First-principles data

r2SCAN+rVV10 gives Sr$_{3}$Ti$_{2}$O$_{7}$ in the Ruddlesden-Popper structure with lanthanum on strontium sites and scandium on titanium sites (1 La and 1 Sc in 2 formula units) (lowest arrangement found, stress-free, space group P1, the ideal Ruddlesden-Popper cell's axes a ≤ b) (remark: not checked against measurements) a unit cell parameter a of 3.931 angstrom, a lattice constant b of 3.938 angstrom, a unit-cell edge length c of 20.396 angstrom, a V per formula unit of 157.86 Å3, a mean octahedron–anion–octahedron bond angle of 172.7 degrees and a maximum deviation of the cell angles from 90° of 0.2 degrees.
LDA gives Mg-doped polar orthorhombic Hf$_{0.5}$Zr$_{0.5}$O$_{2}$ (Pca2₁) with Mg on 3.12% of cation sites and charge-compensating vacancies on 1.56% of O sites ((001) film at +3% biaxial strain, one quasi-random Zr16Hf15MgO63 cell) (remark: not checked against measurements) an a lattice parameter of 5.343 angstrom, a b of 5.145 angstrom and a cell parameter c of 4.934 angstrom.
GGA-PBEsol gives (Y, F) co-substituted perovskite SrTiO$_{3}$ (1 Y on Ti sites and 1 F on O sites per 4 formula units) (lowest arrangement found, stress-free, space group P1, pseudocubic axes a ≤ b ≤ c) (remark: not checked against measurements) a unit cell parameter a of 3.938 angstrom, a lattice constant b of 4.005 angstrom, a unit-cell edge length c of 4.041 angstrom, a V per formula unit of 63.72 Å3, a mean octahedron–anion–octahedron bond angle of 161.0 degrees and a maximum deviation of the cell angles from 90° of 0.4 degrees.
LDA gives rocksalt AlN co-doped with 2.08% Zn on the cation sublattice and 2.08% O on the anion sublattice (stress-free, one quasi-random Al47ZnN47O cell) (remark: not checked against measurements) an a lattice parameter of 4.016 angstrom.
r²SCAN gives polar orthorhombic (Pca2_1) Hf$_{0.5}$Zr$_{0.5}$O$_{2}$, La on 6.25% of cation sites, Sc on 6.25% of cation sites, compensating O vacancies on 3.12% of O sites (stress-free, one quasi-random Hf14Zr14La2Sc2O62 cell) (remark: not checked against measurements; the polar phase is strongly distorted) an a lattice parameter of 5.256 angstrom, a b of 5.091 angstrom and a cell parameter c of 5.140 angstrom.
GGA-PBEsol gives Dy-substituted AlN in the rocksalt structure (Dy cation-site fraction 4.17%) (stress-free, one quasi-random Al46Dy2N48 cell) (remark: not checked against measurements) an a lattice parameter of 4.096 angstrom.
GGA-PBEsol gives rutile TiO2 with 1 Mg for Ti and 2 interstitial H in 8 formula units (lowest arrangement found, stress-free, space group Cm, the ideal rutile cell's axes a ≤ b) (remark: not checked against measurements) a unit cell parameter a of 4.545 angstrom, a lattice constant b of 4.731 angstrom, a unit-cell edge length c of 2.958 angstrom, a V per formula unit of 31.80 Å3 and a maximum deviation of the cell angles from 90° of 1.0 degrees.
r²SCAN gives C15 CuBe$_{2}$ a unit-cell parameter a of 5.9614 angstrom. Experiment gives it a = 5.95 Å (Cu2Mg type (C15)).
LDA gives h-BN-like ZnO with 16.7% Cd substitution on the cation sublattice, layers constrained to be planar (stress-free, one quasi-random Zn40Cd8O48 cell) (remark: not checked against measurements) an a lattice parameter of 3.434 angstrom and a cell parameter c of 4.494 angstrom.
GGA-PBEsol predicts that wz-AlN with B on 16.7% of all cation sites, ordered into alternate cation layers along c (stress-free, Al40B8N48 cell) (remark: not checked against measurements) has an a lattice parameter of 3.048 angstrom and a cell parameter c of 4.839 angstrom.
r²SCAN predicts that h-BN-like AlN with 16.7% Sb substitution on the cation sublattice, layers constrained to be planar (stress-free, one quasi-random Al40Sb8N48 cell) (remark: not checked against measurements) has an a lattice parameter of 3.430 angstrom and a cell parameter c of 4.276 angstrom.
GGA-PBEsol gives polar orthorhombic (Pca21) ZrO2 with Si on 3.12% of the cation sites (stress-free, one quasi-random Zr31SiO64 cell) (remark: not checked against measurements) an a lattice parameter of 5.267 angstrom, a b of 5.036 angstrom and a cell parameter c of 5.057 angstrom.